Relaxed structures from a DFT study of an N vacancy near the interface of HfO2 on GaN(0001)

They can include metastable forms and reference structures, such as a clean host or a free molecule. Learned potentials proposed many of the starting structures, and made any amorphous part.

A periodic cell (Ga75H4Hf36N74O73, charge +3), relaxed in r2SCAN:
262
Lattice="11.4785 0 0 -0.4415 11.47 0 0.3635 -0.1144 23.3649" pbc="T T T"
N 8.908 2.64 0.024
N 5.763 3.455 0.046
N 6.719 0.453 0.066
N 0.576 1.668 0.107
N 2.554 4.043 0.131
N 10.935 4.764 0.125
N 4.856 6.435 0.124
N 10.262 7.898 0.06
N 0.986 10.3 0.1
N 8 5.671 0.246
N 1.836 7.083 0.234
N 7.009 8.663 0.193
N 4.156 9.378 0.19
N 3.649 1.034 0.309
N 9.328 10.972 0.285
Ga 4.358 4.618 0.745
Ga 0.537 8.481 0.726
Ga 8.831 9.114 0.692
Ga 2.793 10.642 0.749
Ga 8.479 0.883 0.785
Ga 5.384 1.679 0.83
Ga 10.692 2.953 0.78
Ga 7.534 3.828 0.779
Ga 1.219 5.301 0.831
Ga 9.815 6.148 0.825
Ga 5.842 10.113 0.838
Ga 2.233 2.252 0.895
Ga -0.345 11.461 0.945
Ga 6.635 6.889 0.952
Ga 3.556 7.664 0.955
N 8.455 0.787 2.742
N 7.56 3.834 2.748
N 4.432 4.594 2.727
N 0.495 8.425 2.715
N 8.873 9.163 2.698
N 2.724 10.698 2.738
N 0.052 -0.013 2.844
N 5.367 1.566 2.768
N 2.255 2.281 2.822
N 10.657 3.023 2.763
N 1.335 5.337 2.78
N 9.759 6.125 2.775
N 6.656 6.875 2.848
N 5.816 9.996 2.785
N 3.572 7.647 2.86
Ga 6.697 0.297 3.418
Ga 3.602 1.009 3.4
Ga 8.889 2.554 3.412
Ga 5.784 3.348 3.401
Ga 2.683 4.078 3.409
Ga 11.059 4.816 3.411
Ga 8.007 5.601 3.435
Ga 4.886 6.345 3.439
Ga 1.774 7.128 3.404
Ga 10.201 7.92 3.375
Ga 7.126 8.688 3.406
Ga 4.049 9.454 3.41
Ga 0.964 10.182 3.399
Ga 9.301 10.936 3.394
Ga 0.486 1.778 3.458
N 10.187 7.892 5.345
N 6.686 0.24 5.367
N 3.592 1.005 5.357
N 0.484 1.774 5.406
N 8.884 2.527 5.383
N 5.791 3.304 5.361
N 2.697 4.063 5.37
N 11.074 4.817 5.378
N 7.998 5.585 5.39
N 4.908 6.337 5.378
N 1.791 7.115 5.374
N 7.115 8.646 5.37
N 4.032 9.415 5.363
N 0.929 10.184 5.353
N 9.308 10.932 5.355
Ga 11.51 -0.021 5.991
Ga 8.444 0.734 6.014
Ga 5.363 1.508 5.987
Ga 2.263 2.273 5.996
Ga 10.64 3.045 6.04
Ga 7.556 3.796 6.013
Ga 4.463 4.562 6.009
Ga 1.363 5.317 5.995
Ga 9.767 6.108 6
Ga 6.667 6.863 6.013
Ga 3.584 7.619 5.957
Ga 0.463 8.408 5.97
Ga 8.872 9.159 6.017
Ga 5.797 9.921 5.997
Ga 2.697 10.688 5.968
N 5.377 1.463 7.944
N 3.586 7.576 7.92
N 0.448 8.405 7.935
N 2.68 10.669 7.913
N 11.498 -0.014 7.957
N 8.44 0.696 7.982
N 2.266 2.26 7.963
N 10.651 3.044 8.03
N 7.56 3.765 7.981
N 4.469 4.539 7.965
N 1.378 5.307 7.991
N 9.771 6.092 7.971
N 6.66 6.833 7.987
N 8.868 9.15 7.99
N 5.776 9.876 7.962
Ga 1.798 7.139 8.413
Ga 3.605 0.97 8.537
Ga 3.982 9.369 8.514
Ga 0.911 10.195 8.54
Ga 6.68 0.169 8.605
Ga 0.508 1.742 8.604
Ga 8.878 2.466 8.594
Ga 5.774 3.247 8.578
Ga 2.726 4.026 8.598
Ga 11.086 4.845 8.633
Ga 8.006 5.562 8.577
Ga 4.891 6.309 8.627
Ga 10.174 7.873 8.619
Ga 7.11 8.619 8.619
Ga 9.326 10.918 8.666
O 1.714 7.193 10.338
N 3.887 9.311 10.441
N 3.631 0.951 10.471
N 5.77 3.196 10.529
N 8.027 5.517 10.533
N 0.899 10.209 10.493
N 6.682 0.059 10.601
N 0.536 1.751 10.594
N 8.896 2.415 10.577
N 2.745 4.022 10.602
N 4.885 6.251 10.622
N 10.175 7.861 10.591
N 7.101 8.582 10.599
N 11.15 4.886 10.691
N 9.35 10.909 10.658
Ga 7.546 3.716 10.999
Ga 2.345 2.198 11.134
Ga 10.668 3.036 11.078
Ga 1.516 5.392 11.058
Ga 6.695 6.78 11.143
Ga 0.421 8.479 11.064
Ga 5.642 9.723 11.121
Ga 2.677 10.667 11.08
Ga 5.393 1.398 11.159
Ga 11.549 -0.022 11.285
Ga 8.41 0.615 11.28
Ga 4.505 4.446 11.336
Ga 9.713 6.112 11.317
Ga 3.697 7.582 11.354
Ga 8.857 9.125 11.357
O 2.516 6.317 12.483
O 4.808 8.605 12.702
O 7.489 3.536 12.851
O 0.732 8.57 12.927
H 8.869 9.174 12.904
O 2.648 10.768 12.919
O 5.477 1.022 12.954
O 2.515 1.94 13.007
O 10.583 2.858 12.955
O 6.683 6.602 12.996
O 9.385 6.296 13.123
O 0.399 0.065 13.175
O 4.739 4.073 13.201
O 8.343 0.638 13.289
Hf 0.711 2.024 13.995
Hf 8.859 2.504 13.96
Hf 1.315 6.922 13.974
Hf 3.962 0.825 14.085
Hf 6.548 4.886 14.064
Hf 5.598 7.843 14.321
Hf 1.194 10.138 14.277
O 4.821 6.075 14.614
O 1.627 3.718 14.655
O 11.367 5.797 14.659
O 7.001 9.224 14.811
O 8.492 4.247 15.028
Hf 9.374 6.125 15.047
Hf 3.754 4.394 15.11
Hf 7.193 11.272 15.114
O 2.866 10.724 15.341
O 10.366 1.995 15.377
O 2.44 5.985 15.39
O 1.518 8.286 15.405
O 5.631 0.406 15.599
O 1.368 1.033 15.595
O 3.91 2.299 15.623
O 7.327 6.553 15.618
O 7.838 1.791 15.773
O 5.799 4.037 15.797
O -0.145 10.075 15.784
O 4.355 8.458 16.01
O 8.778 10.751 16.128
Hf 0.766 4.74 16.253
O 9.709 7.81 16.316
Hf 11.107 0.273 16.717
Hf 7.849 8.731 16.699
O 10.126 4.933 16.781
Hf 4.237 10.415 16.818
Hf 5.897 2.173 16.878
Hf 3.001 7.223 16.926
Hf 9.272 2.999 17.048
O 2.639 4.158 17.02
O 6.376 10.218 17.039
Hf 2.456 2.041 17.237
O 4.536 5.768 17.151
Hf 0.032 8.57 17.221
O 0.31 3.108 17.294
O 0.701 6.45 17.389
Hf 6.58 5.506 17.463
O 7.422 3.515 17.639
O 3.639 0.436 17.842
O 2.057 8.889 17.846
O 6.729 7.551 17.979
O 1.059 0.874 18.123
O 9.905 1.387 18.081
O 10.712 10.194 18.181
O 4.38 2.749 18.26
O 6.207 0.871 18.406
O 8.444 5.964 18.578
O 8.257 9.453 18.648
Hf 10.387 5.756 18.711
Hf 3.695 4.697 18.825
O 4.524 9.756 18.771
O 3.038 6.681 18.942
O 10.737 7.717 19.083
O 5.74 4.912 19.243
Hf 6.465 10.502 19.153
Hf 11.547 2.277 19.254
O 2.006 3.244 19.337
O 10.112 3.799 19.316
Hf 2.919 8.881 19.707
Hf 4.384 0.987 19.756
Hf 7.867 7.565 19.808
Hf 9.733 10.45 19.918
O 8.41 0.107 20.382
O 2.55 10.696 20.45
O 11.338 0.61 20.476
O 6.502 8.93 20.503
O 5.812 -0.042 20.776
O 5.58 2.423 20.756
O 9.978 5.947 20.881
O 1.51 7.943 20.925
O 9.142 8.685 20.944
O 3.855 4.684 20.972
O 4.101 7.856 21.017
O 2.835 1.574 21.121
O 1.297 5.298 21.07
O 11.286 9.817 21.128
O 11.552 2.972 21.233
O 7.945 3.44 21.161
Hf 6.103 4.354 21.18
O 6.876 6.411 21.197
Hf 10.97 7.792 21.271
Hf 7.185 1.291 21.48
Hf 2.047 3.445 21.51
Hf 1.486 -0.082 21.592
Hf 9.926 4.015 21.599
Hf 2.733 6.474 21.621
Hf 5.771 8.046 22.124
H 8.217 5.802 22.626
H 9.764 10.909 22.637
H 3.981 1.025 22.66

A periodic cell (Ga75H4Hf36N74O73, charge -1), relaxed in r2SCAN:
262
Lattice="11.4785 0 0 -0.4415 11.47 0 0.3635 -0.1144 23.3649" pbc="T T T"
N 6.717 0.383 0.09
N 8.94 2.56 0.054
N 5.792 3.301 0.071
N 2.575 3.937 0.093
N 10.976 4.698 0.141
N 4.911 6.33 0.079
N 1.836 6.996 0.112
N 10.248 7.853 0.094
N 0.998 10.218 0.111
N 0.558 1.535 0.171
N 7 8.605 0.208
N 4.171 9.309 0.211
N 8.012 5.603 0.26
N 9.325 10.888 0.338
N 3.669 0.928 0.359
Ga 4.386 4.516 0.693
Ga 0.557 8.399 0.698
Ga 8.812 9.044 0.737
Ga 8.479 0.805 0.783
Ga 10.728 2.869 0.79
Ga 7.551 3.749 0.772
Ga 1.268 5.229 0.775
Ga 9.836 6.088 0.818
Ga 2.795 10.547 0.767
Ga 5.391 1.568 0.889
Ga 2.242 2.157 0.863
Ga 6.629 6.827 0.932
Ga 3.566 7.557 0.861
Ga 5.842 10.044 0.851
Ga -0.339 11.335 0.992
N 7.579 3.774 2.746
N 4.455 4.528 2.692
N 1.358 5.269 2.737
N 0.514 8.347 2.698
N 8.882 9.091 2.735
N 8.467 0.716 2.755
N 5.378 1.491 2.815
N 2.267 2.201 2.803
N 10.674 2.95 2.761
N 9.772 6.067 2.768
N 6.664 6.815 2.839
N 3.581 7.571 2.791
N 5.826 9.929 2.806
N 2.73 10.614 2.76
N -0.374 11.362 2.889
Ga 6.714 0.224 3.441
Ga 3.605 0.926 3.406
Ga 8.902 2.489 3.406
Ga 5.8 3.291 3.392
Ga 2.706 4.003 3.366
Ga 11.074 4.753 3.378
Ga 8.018 5.549 3.427
Ga 4.887 6.288 3.419
Ga 1.8 7.058 3.381
Ga 10.23 7.853 3.392
Ga 7.131 8.619 3.426
Ga 4.057 9.365 3.409
Ga 0.984 10.086 3.438
Ga 9.309 10.867 3.424
Ga 0.504 1.7 3.45
N 5.809 3.265 5.345
N 2.724 3.994 5.313
N 11.063 4.76 5.33
N 1.812 7.051 5.335
N 6.703 0.187 5.382
N 3.606 0.93 5.355
N 0.496 1.704 5.39
N 8.894 2.475 5.368
N 8.005 5.554 5.379
N 4.905 6.311 5.364
N 10.229 7.841 5.362
N 7.136 8.601 5.384
N 4.045 9.347 5.367
N 0.957 10.095 5.393
N 9.327 10.875 5.379
Ga 1.369 5.25 5.927
Ga 8.464 0.689 6.026
Ga 5.372 1.467 5.973
Ga 2.278 2.212 5.968
Ga 10.657 2.989 6.021
Ga 7.577 3.763 5.997
Ga 4.474 4.53 5.983
Ga 9.779 6.062 6.009
Ga 6.665 6.825 6.024
Ga 3.564 7.569 6.013
Ga 8.902 9.097 6.046
Ga 5.803 9.868 6.019
Ga 2.724 10.619 6.013
Ga 11.102 11.378 6.011
Ga 0.514 8.309 6.052
N 1.351 5.173 7.831
N 5.386 1.459 7.913
N 2.281 2.192 7.907
N 7.587 3.766 7.947
N 4.488 4.542 7.924
N 8.466 0.675 7.979
N 10.657 2.978 7.988
N 9.771 6.072 7.972
N 6.651 6.838 7.988
N 3.541 7.57 7.968
N 0.535 8.288 8.015
N 8.912 9.101 8.008
N 5.793 9.863 7.971
N 2.72 10.625 7.959
N 11.107 11.385 7.964
Ga 3.622 0.952 8.544
Ga 5.803 3.248 8.532
Ga 2.724 3.977 8.503
Ga 6.685 0.175 8.596
Ga 0.533 1.697 8.592
Ga 8.887 2.464 8.59
Ga 11.086 4.79 8.594
Ga 7.996 5.571 8.589
Ga 4.864 6.335 8.633
Ga 4.024 9.342 8.62
Ga 0.952 10.102 8.602
Ga 1.81 6.892 8.687
Ga 10.246 7.837 8.694
Ga 7.134 8.624 8.651
Ga 9.361 10.882 8.659
N 2.77 3.997 10.436
N 6.7 0.193 10.542
N 3.65 1.013 10.468
N 5.816 3.264 10.456
N 7.957 5.603 10.539
N 0.945 10.197 10.537
N 0.56 1.75 10.566
N 8.899 2.481 10.561
N 11.108 4.864 10.599
N 4.766 6.407 10.614
N 7.138 8.666 10.603
N 4.015 9.413 10.58
N 9.381 10.917 10.625
N 10.299 7.876 10.656
Ga 1.537 5.456 10.833
Ga 7.551 3.79 11.048
Ga 2.359 2.276 11.117
Ga 10.695 3.049 11.061
Ga 4.497 4.538 11.098
Ga 2.712 10.742 11.107
Ga 8.448 0.664 11.173
Ga 5.402 1.5 11.161
Ga 6.609 6.901 11.15
Ga 11.58 -0.029 11.278
Ga 9.721 6.119 11.287
Ga 3.337 7.744 11.327
Ga 0.635 8.443 11.307
Ga 5.778 9.924 11.279
Ga 8.926 9.13 11.371
O 2.104 5.416 12.79
O 10.599 2.853 12.92
O 7.504 3.691 12.919
O 4.812 4.239 12.925
H 8.852 9.234 12.919
O 2.501 11.089 12.889
O 5.396 1.301 12.969
O 2.5 2.459 13.011
O 6.42 6.928 12.999
O 0.333 0.15 13.147
O 8.327 0.642 13.099
O 9.237 6.235 13.058
O 5.669 9.951 13.142
O 3.393 8.02 13.245
O 0.451 8.794 13.191
Hf 1.5 7.148 13.828
Hf 8.823 2.516 13.893
Hf 0.692 1.99 13.978
Hf 6.423 5.12 14.074
Hf 3.935 0.894 14.175
Hf 3.278 4.431 14.228
Hf 5.18 8.071 14.218
Hf 1.243 10.277 14.393
O 4.686 6.052 14.593
Hf 6.888 11.141 14.621
O 11.428 6.057 14.667
O 8.973 4.152 15.044
Hf 9.417 6.243 14.991
O 6.839 9.075 15.005
O 1.895 0.903 15.177
O 1.467 3.503 15.16
O 3.111 10.535 15.201
O 10.473 1.897 15.373
O 3.985 2.613 15.429
O 2.389 5.979 15.375
O 7.768 1.766 15.515
O 1.479 8.333 15.518
O 5.59 0.457 15.555
O 7.418 6.368 15.551
O 6.074 4.145 15.79
O -0.133 10.24 15.847
O 8.559 10.803 15.878
O 4.326 8.445 16.145
O 9.698 8.006 16.226
Hf 0.686 5.025 16.305
Hf 10.716 0.249 16.693
Hf 6.025 2.288 16.697
Hf 7.865 8.935 16.676
O 9.964 5.323 16.85
Hf 9.375 3.201 16.895
Hf 4.222 10.463 16.873
Hf 2.544 2.28 17.007
Hf 2.971 7.205 16.952
Hf 0.001 8.648 17.182
O 6.258 10.239 17.165
O 2.417 4.41 17.348
O 4.666 5.921 17.283
Hf 6.696 5.518 17.405
O 0.855 1.284 17.544
O 0.699 6.649 17.524
O 7.556 3.498 17.602
O 11.38 3.691 17.628
O 3.557 0.584 17.707
O 6.936 7.562 17.896
O 2.054 8.965 17.871
O 9.815 1.5 18.058
O 4.445 2.905 18.073
O 10.635 10.258 18.218
O 6.113 0.981 18.356
O 8.208 9.65 18.691
Hf 3.825 4.81 18.763
O 8.426 5.832 18.827
Hf 10.405 5.653 18.858
O 4.433 9.906 18.868
O 3.066 6.785 19.032
O 10.378 7.689 19.136
Hf 11.55 2.315 19.189
O 5.869 4.925 19.239
Hf 6.386 10.64 19.194
O 2.186 2.751 19.313
Hf 4.326 1.233 19.607
O 10.077 3.754 19.651
Hf 7.95 7.641 19.698
Hf 2.865 8.977 19.707
Hf 9.643 10.549 19.974
O 11.421 0.619 20.313
O 6.448 8.969 20.444
O 2.333 10.745 20.374
O 8.356 0.245 20.46
O 5.541 2.583 20.677
O 1.354 5.152 20.67
O 5.703 0.138 20.758
O 1.333 7.943 20.825
O 3.895 4.765 20.936
O 9.033 8.805 21.023
Hf 6.15 4.488 21.137
O 10.079 5.929 21.084
O 4.005 7.939 21.111
O 6.923 6.507 21.159
O 2.959 1.517 21.343
O 0.23 2.897 21.291
O 7.925 3.488 21.276
Hf 10.825 7.877 21.3
O 11.152 9.917 21.266
Hf 2.175 3.384 21.394
Hf 2.607 6.481 21.385
Hf 7.074 1.415 21.536
Hf 1.438 -0.017 21.633
Hf 9.997 3.954 21.671
Hf 5.792 8.039 22.041
H 8.271 5.729 22.635
H 4.012 0.908 22.704
H 9.8 10.759 22.693

A periodic cell (Ga75H4Hf36N74O73, charge +2, net moment 1 μB), relaxed in r2SCAN:
262
Lattice="11.4785 0 0 -0.4415 11.47 0 0.3635 -0.1144 23.3649" pbc="T T T"
N 8.919 2.635 0.042
N 6.717 0.443 0.06
N 0.575 1.664 0.127
N 5.76 3.454 0.052
N 2.552 4.037 0.128
N 10.939 4.75 0.128
N 4.848 6.438 0.147
N 10.259 7.885 0.067
N 0.983 10.287 0.106
N 1.834 7.066 0.232
N 7.008 8.66 0.202
N 4.15 9.375 0.199
N 3.645 1.028 0.313
N 7.991 5.669 0.263
N 9.329 10.964 0.288
Ga 4.356 4.618 0.743
Ga 0.535 8.466 0.724
Ga 8.833 9.103 0.695
Ga 8.478 0.877 0.779
Ga 5.382 1.677 0.819
Ga 10.696 2.949 0.796
Ga 7.534 3.823 0.775
Ga 1.217 5.291 0.832
Ga 9.812 6.134 0.823
Ga 5.836 10.108 0.84
Ga 2.787 10.639 0.754
Ga 2.232 2.249 0.901
Ga -0.343 11.454 0.947
Ga 6.627 6.884 0.961
Ga 3.544 7.661 0.959
N 8.446 0.787 2.74
N 7.548 3.836 2.748
N 4.417 4.602 2.734
N 0.487 8.423 2.722
N 8.867 9.162 2.704
N 2.711 10.701 2.747
N 5.354 1.569 2.765
N 2.246 2.285 2.83
N 10.65 3.025 2.778
N 1.323 5.34 2.788
N 9.75 6.124 2.781
N 5.805 9.999 2.79
N 6.641 6.879 2.858
N 3.555 7.652 2.869
N -0.395 11.454 2.852
Ga 6.685 0.304 3.414
Ga 3.591 1.011 3.406
Ga 8.876 2.557 3.409
Ga 5.769 3.354 3.395
Ga 2.668 4.083 3.416
Ga 11.049 4.819 3.423
Ga 7.994 5.604 3.435
Ga 1.762 7.129 3.418
Ga 10.195 7.918 3.382
Ga 7.116 8.692 3.407
Ga 4.036 9.457 3.416
Ga 0.955 10.176 3.414
Ga 9.293 10.937 3.394
Ga 0.478 1.777 3.464
Ga 4.868 6.353 3.45
N 6.667 0.259 5.362
N 3.569 1.012 5.367
N 0.467 1.778 5.412
N 8.861 2.54 5.377
N 5.764 3.322 5.355
N 2.667 4.076 5.379
N 11.054 4.827 5.392
N 7.976 5.598 5.389
N 4.879 6.357 5.396
N 1.774 7.121 5.395
N 10.178 7.897 5.358
N 7.102 8.661 5.369
N 4.015 9.425 5.371
N 0.918 10.178 5.377
N 9.295 10.939 5.356
Ga 11.498 -0.018 5.999
Ga 8.43 0.747 6.007
Ga 5.341 1.527 5.985
Ga 2.241 2.287 6.009
Ga 10.617 3.049 6.041
Ga 7.53 3.81 6.008
Ga 4.431 4.574 6.011
Ga 1.338 5.33 6.02
Ga 9.74 6.116 6.011
Ga 6.648 6.881 6.013
Ga 3.557 7.642 5.988
Ga 0.448 8.403 6.008
Ga 8.861 9.165 6.022
Ga 5.781 9.94 5.992
Ga 2.686 10.694 5.992
N 5.345 1.503 7.934
N 5.765 9.917 7.943
N 2.673 10.676 7.942
N 11.492 -0.014 7.961
N 8.429 0.716 7.965
N 2.236 2.287 7.975
N 10.616 3.046 8.022
N 7.52 3.79 7.971
N 4.414 4.56 7.964
N 1.329 5.327 8.024
N 9.726 6.102 7.979
N 6.63 6.869 7.982
N 3.547 7.623 7.967
N 0.43 8.389 7.995
N 8.859 9.155 7.99
Ga 3.578 0.995 8.541
Ga 1.777 7.129 8.492
Ga 6.658 0.216 8.586
Ga 0.479 1.752 8.608
Ga 8.834 2.492 8.591
Ga 5.736 3.286 8.583
Ga 2.675 4.056 8.641
Ga 11.024 4.843 8.646
Ga 7.958 5.582 8.585
Ga 4.862 6.327 8.597
Ga 7.085 8.667 8.619
Ga 4.01 9.414 8.574
Ga 0.9 10.194 8.562
Ga 10.137 7.866 8.659
Ga 9.309 10.929 8.655
N 6.662 0.185 10.536
N 3.599 0.975 10.466
N 5.706 3.278 10.528
N 7.921 5.558 10.539
O 1.765 7.156 10.519
N 3.989 9.388 10.531
N 0.898 10.187 10.506
N 0.498 1.753 10.588
N 8.819 2.452 10.565
N 2.663 4.058 10.649
N 4.814 6.3 10.561
N 10.137 7.827 10.647
N 7.076 8.67 10.569
N 9.332 10.915 10.634
N 10.989 4.85 10.667
Ga 5.357 1.478 11.136
Ga 10.589 3 11.088
Ga 7.476 3.752 11.06
Ga 6.614 6.878 11.073
Ga 0.372 8.48 11.125
Ga 2.676 10.686 11.095
Ga 8.389 0.643 11.226
Ga 2.311 2.206 11.155
Ga 3.601 7.64 11.16
Ga 11.531 -0.029 11.275
Ga 4.447 4.522 11.348
Ga 1.297 5.269 11.256
Ga 5.738 9.928 11.27
Ga 9.591 6.083 11.38
Ga 8.817 9.144 11.361
O 5.424 1.301 12.942
O 10.509 2.764 12.941
O 7.455 3.614 12.921
O 6.435 6.877 12.907
H 8.832 9.178 12.913
O 2.645 10.76 12.919
O 2.479 1.9 12.996
O 3.418 7.589 13.017
O 0.666 8.565 12.957
O 0.37 0.017 13.142
O 5.601 9.864 13.118
O 8.291 0.557 13.17
O 4.623 4.372 13.202
O 9.041 6.067 13.192
Hf 1.595 7.01 13.883
Hf 0.664 1.988 13.975
Hf 8.755 2.411 13.957
Hf 3.976 0.805 14.061
Hf 6.807 5.229 14.076
Hf 5.213 8.07 14.143
Hf 1.171 10.159 14.287
O 1.562 3.637 14.644
O 0.046 5.892 14.555
Hf 7.032 10.994 14.824
O 5.163 6.185 14.85
O 6.922 8.893 14.948
O 8.768 4.105 15.091
Hf 9.585 6.055 15.107
Hf 4.011 4.435 15.156
O 10.343 1.843 15.345
O 2.602 5.947 15.297
O 2.837 10.694 15.344
O 1.505 8.252 15.395
O 5.607 0.288 15.525
O 1.366 0.941 15.528
O 7.772 1.63 15.648
O 3.989 2.297 15.589
O 5.996 4.007 15.702
O 7.625 6.33 15.731
O 11.301 10.015 15.763
O 8.669 10.598 15.935
O 4.239 8.444 15.999
Hf 0.864 4.727 16.176
O 9.794 7.753 16.346
Hf 11.034 0.209 16.649
Hf 7.881 8.659 16.671
Hf 6.007 2.088 16.76
O 10.264 4.953 16.813
Hf 4.196 10.359 16.826
Hf 9.365 2.994 16.96
O 2.663 4.121 16.996
Hf 2.979 7.131 16.968
O 6.313 10.109 17.041
Hf 2.456 1.998 17.152
O 0.328 3.089 17.23
O 4.561 5.626 17.152
Hf 0.076 8.535 17.197
O 0.871 6.462 17.315
Hf 6.637 5.421 17.42
O 7.511 3.432 17.59
O 3.604 0.405 17.832
O 2.101 8.861 17.846
O 1.033 0.831 18.025
O 9.907 1.347 18.027
O 6.726 7.454 17.96
O 4.416 2.699 18.213
O 10.671 10.139 18.151
O 6.202 0.829 18.35
O 8.499 5.919 18.617
O 8.234 9.412 18.643
Hf 10.432 5.717 18.746
Hf 3.742 4.594 18.814
O 4.504 9.741 18.799
O 3.101 6.625 18.965
O 10.876 7.65 19.087
Hf 6.453 10.463 19.099
Hf 11.568 2.217 19.197
O 5.8 4.836 19.233
O 2.03 3.167 19.313
O 10.156 3.752 19.31
Hf 4.394 0.976 19.699
Hf 2.924 8.838 19.713
Hf 7.806 7.521 19.778
Hf 9.722 10.396 19.892
O 8.42 0.068 20.363
O 11.359 0.557 20.421
O 2.514 10.646 20.437
O 6.482 8.908 20.499
O 5.809 -0.064 20.74
O 5.594 2.389 20.737
O 10.036 5.881 20.909
O 1.523 7.896 20.948
O 9.148 8.598 20.879
O 3.89 4.628 20.969
O 1.329 5.239 21.036
O 4.102 7.824 21.042
O 2.856 1.525 21.123
O 11.578 2.903 21.215
O 7.968 3.386 21.159
Hf 6.126 4.312 21.159
O 6.859 6.385 21.211
O 11.258 9.781 21.151
Hf 10.98 7.752 21.264
Hf 7.184 1.238 21.447
Hf 2.061 3.39 21.492
Hf 9.954 3.95 21.578
Hf 2.752 6.419 21.617
Hf 1.04 11.348 21.572
Hf 5.772 8.033 22.127
H 8.225 5.787 22.638
H 9.77 10.896 22.639
H 3.966 1.014 22.662
